DFT results

Compound & Symmetry & System & Functional & Remark & Shortest Ta-C distance (among the unstrained crystal's neighbours, at the highest stress) [Å] & Longest Ta-C distance (among the unstrained crystal's neighbours, at the highest stress) [Å] \\
\hline
C1 Ta1 & Fm-3m & [100] tensile deformation with full transverse and shear relaxation & r²SCAN & past the first instability in r2SCAN & 2.19 & 2.57 \\